First-principles data

[r2SCAN+rVV10] Cs2Hg6Te7 (P42nm) (remark: the crystal is unstable): energy released on O2 uptake = 3.96 eV per molecule
[r2SCAN+U] brannerite-type ZnV2O6: ΔEf = -2.20 eV per atom
[GGA-PBE] Rb2NiAs2 (Cmcm): ΔEf = -0.40 eV per atom
[GGA-PBE] cubic NaPb3 (Pm-3m): computed bandgap = 0.00 eV [experimental value: band gap = 0 eV (cubic, a metal, no gap)]
[HSE06 hybrid DFT] trigonal Hg2TeAt2 (P3): computed bandgap = 1.21 eV
[HSE06 hybrid DFT] monoclinic SrAlSiN3 (P21): computed smallest valence-to-conduction band separation at the same k-point = 4.75 eV
[r2SCAN meta-GGA] cubic SrTl3 (Pm-3m): computed bandgap = 0.00 eV
[r2SCAN+D4] HClO (I-4): crystal density = 1.41 g/cm³